Computed values

ScHf3Si4(0 1 2) surface [Pm] by RPBE => adsorption energy of atomic nitrogen at the GGA-RPBE level -1.01 eV
Ru2Ir3(2 0 -1) surface [C2/c] by RPBE => adsorption energy of atomic nitrogen at the GGA-RPBE level -0.40 eV